First-principles data

r²SCAN+rVV10 with HSE06 band edges predicts that a SnSe₂/PtSe₂ van der Waals heterostructure has an electron barrier from the lower sheet into the upper of -0.967 eV.